DFT results

crystal, system, functional, result
diamond cubic Si, substitutional Hf (Hf_Si), DD-RSH-CAM, "distance from the Hf atom to its nearest neighbour, Si (charge +2) 2.60 Å; displacement of the Hf atom from the lattice site (charge +2) 0.89 Å; distance from the Hf atom to its nearest neighbour, Si (charge +1) 2.57 Å; displacement of the Hf atom from the lattice site (charge +1) 0.85 Å; distance from the Hf atom to its nearest neighbour, Si (charge 0) 2.52 Å; displacement of the Hf atom from the lattice site (charge 0) 0.89 Å"
zincblende GeSi, substitutional Hf impurity at the Ge site (Hf_Ge), r²SCAN, "distance from the Hf atom to its nearest neighbour, Si (charge 0) 2.51 Å; displacement of the Hf atom from the lattice site (charge 0) 0.93 Å"